HSE06 gives a Si dopant on a N site in MgCN2 in P63/mmc (remark: further charges may be stable) a transition level ε(3+/+) measured from the VBM of 1.53 eV, a transition level ε(3+/+) measured down from the CBM of 3.44 eV, a transition level ε(+/0) measured from the VBM of 2.22 eV, a donor ionization energy (+/0) of 2.75 eV, an acceptor ionization energy (0/-) of 2.91 eV and a transition level ε(0/-) measured down from the CBM of 2.06 eV.
DD-RSH-CAM predicts that a Ni dopant on a Zn site in CsTmZnSe3 in Cmcm (remark: 4f levels left out) has an acceptor ionization energy (0/-) of 3.00 eV and a transition level ε(0/-) measured down from the CBM of 0.67 eV.
r2SCAN with HSE06 band edges predicts that a vacancy on the O sublattice in K2SnS6O21 in P-3 (site 6g at 0.18 0.75 0.47) (remark: further charges may be stable) has a transition level ε(+/0) measured from the VBM of 1.02 eV and a donor ionization energy (+/0) of 4.74 eV.
HSE06 gives a Mg dopant on a Sm site in Sm3Au3Bi4 in I-43d (remark: 4f levels left out) an acceptor ionization energy (0/-) of 0.00 eV and a transition level ε(0/-) measured down from the CBM of 0.77 eV.
r2SCAN with HSE06 band edges gives F on O's site in scheelite-type BaMoO4 in I41/a a transition level ε(+/0) measured from the VBM of 3.98 eV, a donor ionization energy (+/0) of 1.60 eV, an acceptor ionization energy (0/-) of 5.11 eV and a transition level ε(0/-) measured down from the CBM of 0.47 eV.
DD-RSH-CAM predicts that a Ge dopant on a Si site in low quartz (SiO2) has a transition level ε(0/2-) measured from the VBM of 9.30 eV and a transition level ε(0/2-) measured down from the CBM of 1.64 eV.
HSE06 predicts that interstitial Fe in cubic Sc2O3 in Ia-3 (remark: further charges may be stable) has a transition level ε(+/0) measured from the VBM of 5.37 eV and a donor ionization energy (+/0) of 0.34 eV.
r2SCAN with HSE06 band edges predicts that interstitial Si in two-layer pseudowollastonite (CaSiO3) in C2/c (remark: further charges may be stable) has a transition level ε(4+/2+) measured from the VBM of 3.07 eV, a transition level ε(4+/2+) measured down from the CBM of 3.47 eV, a transition level ε(2+/0) measured from the VBM of 4.63 eV and a transition level ε(2+/0) measured down from the CBM of 1.91 eV.
r2SCAN with HSE06 band edges predicts that a Be dopant on a B site in cristobalite-like BPO4 (remark: further charges may be stable) has an acceptor ionization energy (0/-) of 2.50 eV and a transition level ε(0/-) measured down from the CBM of 7.02 eV.
r2SCAN with HSE06 band edges gives a Hg-on-Cu antisite in Cu2HgO4 in I41/a a transition level ε(+/0) measured from the VBM of 1.15 eV and a donor ionization energy (+/0) of 0.46 eV.
HSE06 gives a defect pair of a vacancy on the O sublattice and a Ti dopant on a Hf site in ferroelectric orthorhombic HfO2 a transition level ε(2-/4-) measured from the VBM of 5.60 eV and a transition level ε(2-/4-) measured down from the CBM of 0.49 eV.
DD-RSH-CAM gives C on O's site in delafossite AgAlO2 in R-3m (remark: further charges may be stable) a transition level ε(4+/+) measured from the VBM of 0.66 eV, a transition level ε(4+/+) measured down from the CBM of 2.83 eV, a transition level ε(+/0) measured from the VBM of 1.18 eV, a donor ionization energy (+/0) of 2.32 eV, an acceptor ionization energy (0/-) of 3.01 eV and a transition level ε(0/-) measured down from the CBM of 0.49 eV.